Computed values

Within r2SCAN+rVV10, the band of the symmetric S-O stretch of O bonded to Hf and S (mixed with the skeletal bend at S bonded to C and three O; one mode per cell) at the reacting site after the step OH* + MeSO3H → O3SMe* + H2O on hydroxylated m-HfO₂(1̄11) surface (OH coverage: 2.3 nm⁻² terminal, 2.3 nm⁻² bridging) (cell area 1.3 nm²) (remark: not checked against measurements; the product may have lower forms) is found to have a per-cell infrared absorption intensity for light polarized normal to the surface of 190 km/mol. CoCp(CO)2 adsorbed on fluorinated monoclinic ZrO2(-111), with 18.0 F per nm² (coverage 0.75 per nm², intact) was studied in r2SCAN+rVV10 (remark: the surface is metastable, as it has a lower form; a bond of the surface opens), where its surface distortion energy equals 0.41 eV, its deformation energy of the adsorbate equals 0.06 eV, its interaction energy between the deformed adsorbate and the deformed surface equals -1.37 eV and its non-local van der Waals contribution to the adsorption energy equals -0.43 eV.